First-principles data

[DFT-LDA] VSn3S8 (P-3m1), 2D sheet, 1-layer-thick film (remark: doubtful: the cell's symmetry or starting geometry may have kept it from a lower structure): electron work function = 6.45 eV
[GGA-PBEsol] (100)-oriented PtCu2 surface (C2/m), 7.9 Å thick: electron work function = 4.94 eV
[r²SCAN] (010)-oriented TiMoCo surface (Ima2), 5.8 Å thick: electron work function = 3.55 eV
[GGA-PBE] (11-20)-oriented Ag3Al4 surface (R3m), 7.3 Å thick: electron work function = 3.96 eV
[GGA-PBEsol] W2GeSi3 (Cmmm), (010) surface, 4.0 Å film: electron work function = 4.50 eV
[GGA-PBEsol] NiFe (R-3m), (11-20) surface, 6.2 Å film: electron work function = 4.36 eV
[DFT-LDA] (0001)-oriented hexagonal close-packed Pd surface, 13.7 Å thick: electron work function = 5.76 eV [measured: Pd (Fm-3m): work function 4.99 eV (Richardson value, thermionic emission)]
[r²SCAN] (11-20)-oriented WC-type NbN surface, 7.4 Å thick: electron work function = 4.13 eV [measured: NbN (phase not stated): work function 3.92 eV]
[r²SCAN] (110)-oriented TiWRu2 surface (P4/mmm), 12.5 Å thick: electron work function = 4.58 eV
[GGA-PBEsol] (10-10)-oriented hexagonal Pd2Ge surface, 11.6 Å thick: electron work function = 4.77 eV
[r2SCAN+rVV10] (100)-oriented ThFe2CSi surface (Cmcm), 7.7 Å thick (remark: doubtful): electron work function = 4.16 eV
[DFT-LDA] (100)-oriented Ni2B surface (I4/mcm), 5.0 Å thick: electron work function = 4.69 eV